First-principles data

crystal & symmetry & case & theory & result \\
\hline
orthorhombic Ti$_{3}$Sn & - & 4 GPa & HISS & volume per atom 17.0 Å³ per atom \\
Ta$_{3}$W$_{6}$Mo$_{2}$ & C2/m, no. 12 & - & DFT (r2SCAN) & E$_{f}$ -0.09 eV/atom \\